According to r2SCAN+SOC, Pt2Ge (I4/mmm) has a density of states within about 0.4 eV of the Fermi level of 0.279 states/eV per atom.